{"compound": "zinc-blende gallium arsenide", "space_group": "F-43m", "system": "N-on-As substitution complexed with a Se-on-As substitution, charge 0, spin 1/2, about Cs symmetry, nucleus: As with 4 Ga at 2.44 to 2.50 Å, 2.5 Å from the atom with the most spin, mean of 2 alike", "method": "HSE06 hybrid DFT", "remark": "this charge is never the stable one; the cell is far too small for this state", "quadrupole coupling eQVzz/h of ⁷⁵As [MHz]": 30.7, "field-gradient asymmetry η": 0.37, "net spin on the atom (in its Voronoi cell) [electrons]": 0.032, "net s spin on the atom (in its PAW sphere) [electrons]": 0.007, "net p spin on the atom (in its PAW sphere) [electrons]": 0.009, "net d spin on the atom (in its PAW sphere) [electrons]": 0.001}